Calculated properties

[r²SCAN ΔSCF on r²SCAN+rVV10 geometries] bare GaAs(110), C atom (bonded to 3 C) of intact adsorbed Pt(MeCp)Me3, coverage 0.74 per nm² (remark: its lab check passed, but had no case like this; partly dissociated, with a bond stretched by over 18%): C 1s BE (vs. E_vac of the adsorbate-free surface, one-point calibration to experiment) = 289.24 eV
[RPBE//r²SCAN+rVV10] OH-terminated α-cristobalite SiO2(101), 4.9 single SiOH/nm², reaction O-Sb(NMe2)2* + H → O-Sb(NMe2)(NMeCH2)* + H2 (hydrogen abstraction by a radical; following O-H* + Sb(NMe2)3 → O-Sb(NMe2)2* + HNMe2; the grafted Sb is bonded to one O of the surface), cell cross-section 1.63 nm² parallel to the surface (remark: not checked against measurements): binding energy before reaction (negative if bound) = 0.06 eV, energy of the separated products relative to the separated reactants = -0.74 eV, reaction energy from separated reactants to adsorbed products, before desorption = -0.74 eV, energy of desorption of the gaseous product = 0.00 eV
[DD-r²SCAN] 4H-SiC, pair made of a C-on-Si antisite and substitutional P on the Si site, both on k sites of Si, spin moment 1 μB in charge state 0 and 0 μB in charge state -1 (remark: one charge is never the lowest (negative U); such values missed their lab check): emission linewidth at 0 K for hole capture by the -1 charge state = 0.65 eV
[rev-vdW-DF2] PH2 adsorbate on Al/Cu-terminated θ-phase CuAl2(101): shortest adsorbate-to-substrate P–Cu bond distance = 2.28 angstrom, shortest adsorbate-to-substrate P–Al bond distance = 2.36 angstrom, intramolecular P–H bond length of the adsorbed species = 1.42 angstrom
[harmonic transition-state theory on r²SCAN+rVV10//rev-vdW-DF2] the reaction Al(C2H5)3* → Al(C2H5)2* + C2H5* on Al-terminated Al3Ti(110) precovered with 10.0 Cl per nm², 1.4 nm² cell (remark: the same calculation in rev-vdW-DF2 missed its lab check on clean surfaces' barriers; the layer has a lower arrangement that the search missed; the surface itself rearranges; may include a further rebuilding of the surface; no saddle was found on the path; may be too fast, as any rise to the separated fragments isn't counted): log10 of the unblocked reaction probability per gas-surface encounter at 300 °C (no blocking by the layer) = -0.3
[HSE06-D3(BJ)//r²SCAN+rVV10 with a ωB97M-V cluster correction] Si(100)-2×1 fully terminated by H–Si–Si–H dimers, reaction Si-H* + In(acac)3 → Si-In(acac)2* + Hacac (ligand exchange on a hydrogen-ended surface), calculated in a cell of 1.18 square nanometers (remark: not checked against measurements): initial-state adsorption energy ΔE_ads (negative if energetically favourable) = -0.92 eV, reaction energy with reactants and products at infinite separation = -0.29 eV, reaction energy from isolated reactants to adsorbed products (before desorption) = -0.72 eV, volatile by-product desorption energy = 0.43 eV
[binary-encounter-Bethe (BEB) theory on G0W0 levels//ωB97X-D3(BJ)] gaseous SnH3(OMe), name: trihydrido(methoxo)tin (remark: not checked against measurements): energy of the electron-impact ionisation cross-section maximum = 70 eV
[r²SCAN+rVV10] α-Al2O3 with a hydroxylated (0001) facet carrying terminal OH at 5.1 nm⁻² and bridged OH at 5.1 nm⁻², surface O atom (bonded to 3 Al; 2.5 Å below the adsorbate-free surface's top heavy atom) beside intact adsorbed aniline, surface coverage 0.73 nm⁻² (remark: at best metastable, as a reacted form is lower; a bond of the surface opens): minimum bond distance r_min(O–Al) = 1.73 angstrom, d_max(O–Al) = 1.83 angstrom
[PBEsol (partly with r²SCAN force constants) + T-matrix and Boltzmann transport] alpha-Ga2O3 (R-3c), Cu on Ga's site, neutral, 2 unpaired electrons, 1e20 defects/cm³ (remark: the same calculation in r2SCAN missed its lab check; leaves out scattering by the defect's spin or reorientation): average inverse relaxation time for phonon-defect scattering at 1.5 THz = 0.13 ns⁻¹, average inverse relaxation time for phonon-defect scattering at 2 THz = 0.44 ns⁻¹, average inverse relaxation time for phonon-defect scattering at 3 THz = 3.2 ns⁻¹, average inverse relaxation time for phonon-defect scattering at 4 THz = 13 ns⁻¹, average inverse relaxation time for phonon-defect scattering at 6 THz = 16 ns⁻¹, average inverse relaxation time for phonon-defect scattering at 8 THz = 16 ns⁻¹
[r²SCAN ΔSCF] amorphous mixed oxide of indium, gallium and zinc in the atomic proportions 1:4:1, In atom (with a share of the trapped electrons; neighbours O at 2.15, 2.18, 2.22 and 2.24 Å; nearest metal Zn at 2.84 Å; 1.71 Å from the defect) at an O vacancy (charge 0; the missing O was bonded to 1 In, 1 Ga and 2 Zn; nearest metals Zn at 1.7 Å, In at 1.7 Å, Zn at 1.8 Å, Ga at 2.4 Å and Ga at 3.6 Å) (remark: not checked against measurements; a learned potential made the glass): ΔE_B(In 3d) with respect to the pristine-film In average = -0.17 eV
[rev-vdW-DF2] Mo(CH2CHCHCH2)3* + O* -> Mo(CH2CHCHCH2)2* + CH2CHCH(CH2)O* on Mo (110) (remark: this method puts whole depositions too far uphill): ΔE_rxn (species adsorbed separately) = 1.43 eV
[PBEsol on HSE06 geometries] wurtzite AlN, pair made of substitutional Ga on the Al site and substitutional Zn on the Al site, charge +1, spin 1, about Cs symmetry, nucleus: Al with 4 N at 1.87 to 1.90 Å, 3.75 Å from the atom with the most spin, mean of 2 alike (remark: the isotropic part lacks core polarization): ²⁷Al isotropic hyperfine coupling constant = -8.58 MHz, ²⁷Al dipolar hyperfine coupling b (A_∥ = a_iso + 2b) = 0.44 MHz
[DD-PBE0 on HSE06 geometries] α-quartz GeO2 (P3_121, no. 152), pair made of substitutional Hf on the Ge site and a missing Ge atom, charge -1, spin 1/2, about C1 symmetry, nucleus: Ge with 4 O at 1.70 to 1.78 Å, 4.01 Å from the atom with the most spin: ⁷³Ge NQCC (eQV_zz/h) = 44.9 MHz, local spin population from Voronoi analysis = 0.001 electrons
[PBEsol ΔSCF on HSE06 geometries] SiO2 on polar-face GaN, added O atom (bonded to 3 Ga at 1.92 to 1.95 Å; 1.4 Å into the GaN from the interface at the Ga face (0001) of GaN) at an N vacancy with added O (charge -1; 1.4 Å into the GaN from the interface at the Ga face (0001) of GaN) in a stack (remark: atoms' shifts narrowly missed their lab check; one small model of the interface; includes this model's interface dipole): ΔBE(O 1s) vs. the interior mean of defect-free amorphous SiO2 = -1.00 eV, initial-state contribution to the O 1s core-level shift relative to the mean line position inside defect-free amorphous SiO2 = 0.93 eV, O 1s final-state shift, referenced to the mean peak position in the interior of the pristine amorphous SiO2 = -1.93 eV
[LAK on r²SCAN geometries] amorphous mixed oxide of indium, gallium and zinc in the atomic proportions 10:1:1, Zn atom (bonded to 4 O; 2.83 Å from the defect) at an O vacancy with one H 2.7 Å away (charge -1; as H on metal; the missing O was bonded to 3 In; the metals nearest to the vacant site are Ga at 1.6 Å, In at 2.1 Å, In at 2.1 Å, In at 2.2 Å and In at 3.9 Å) (remark: such values missed their lab check; a learned potential made the glass; it may ionize in a larger cell; metals trap two of the electrons, and in HSE06 such forms are almost never as stable as charge +1): ⁶⁷Zn NMR quadrupolar coupling parameter C_Q = 23.1 MHz
[PBEsol + Kubo-Greenwood] W (Im-3m, no. 229), randomly distributed substitutional Hf on W sites, defect-to-lattice-site ratio 3.0:100, frozen ions, orientationally averaged (remark: the extrapolation to zero broadening is over 20% unsure; spin-orbit coupling, which is left out, would probably raise it): residual electrical resistivity = 3.9 μΩ-cm, ρ_res/c (c = defect concentration) = 1.3 μΩ cm per % of sites
[RPBE//rev-vdW-DF2] elementary step SiH3CH3* → SiH2CH3* + H* on NiSi2(111) (Si termination) with CH2CHCH2 pre-adsorbed at 5.2 per nm², 1.15 nm² of surface per periodic cell (remark: the surface itself rearranges; the layer has a lower arrangement that the search missed; the search may have missed a lower arrangement of the layer): reverse activation energy relative to the separately adsorbed products = 1.69 eV
[r²SCAN] Si2N2O (Cmc2_1, no. 36), pair made of substitutional P on the Si site and a H interstitial, charge-state-specific ground-state geometry (remark: not checked against measurements): ΔV_rel (q = -2, E_F = E_V) = 19.8 Å^3, charge-state -2 relaxation volume, Fermi level pinned to the conduction band edge = -1.5 Å^3, biaxial strain coefficient of the formation energy ((001) plane, tensile strain positive) in charge state -2, Fermi energy at the valence-band maximum = -266 meV/%, rate of change of formation energy with axial tensile strain, stress applied along [100] only, charge -2, electron chemical potential at the valence band maximum = -114 meV/%
[ωB97M-V//ωB97X-D3(BJ)] gas-phase protolysis Ni(CH2CHCH2)Cp + PH3 → Ni(PH2)Cp + CH3CHCH2 (remark: this method missed its lab check on activation energies): activation enthalpy at 298 K relative to the separated reactants on the triplet surface = 120.9 kJ/mol
[r²SCAN] a-InZnO (In:Zn = 1:2), In atom (bonded to 6 O; 3.61 Å from the defect) at an O vacancy holding one H (charge -1; as H on metal; the missing O was bonded to 4 Zn; nearest metals Zn at 1.7 Å, Zn at 1.7 Å, Zn at 1.9 Å, Zn at 2.3 Å and Zn at 3.2 Å) (remark: such values missed their lab check, which had only other elements; a learned potential made the glass; it may ionize in a larger cell; metals trap two of the electrons, and in HSE06 such forms are almost never as stable as charge +1): indium-115 quadrupolar coupling C_Q = -148 MHz, EFG asymmetry parameter η = 0.63
[r²SCAN] NbC (Fm-3m, no. 225), Sn interstitial (remark: not checked against measurements; it pushes an atom of C off its site): dissolution energy of Sn, referenced to bulk Sn = 11.35 eV
[RPBE on r²SCAN geometries] WC (P-6m2, no. 187), Cd diffusing interstitially (remark: not checked against measurements): in-plane migration barrier, (001) plane = 1.43 eV, upper bound on the migration barrier for three-dimensional diffusion = 4.04 eV, transition-state solution energy of Cd, highest saddle, vs. elemental bulk Cd = 15.77 eV, energy of the true interstitial relative to the lowest-energy configuration, in which it occupies a host site = 0.56 eV, activation energy for migration as a true interstitial, with no stop on a host atom's site = 3.76 eV
[HSE06] wurtzite GaN (P63mc), As on N's site next to Ca on Ga's site, charge +2, spin 1/2, about C1 symmetry, nucleus: Ga with 3 N at 1.90 to 1.94 Å and 1 As at 2.38 Å, 2.38 Å from the atom with the most spin (remark: the isotropic part lacks core polarization): smallest-magnitude principal value of the ⁶⁹Ga hyperfine tensor = -25.4 MHz, ⁶⁹Ga principal hyperfine coupling constant (second largest in magnitude) = -25.7 MHz, gallium-69 hyperfine parameter along the principal axis of strongest coupling = 27.1 MHz
[r²SCAN] TiO2 (P4_2/mnm, no. 136), rutile structure, uniaxial tensile stress along [001] (remark: past the first instability in r2SCAN): volume change at 45% tensile strain = 22.0 %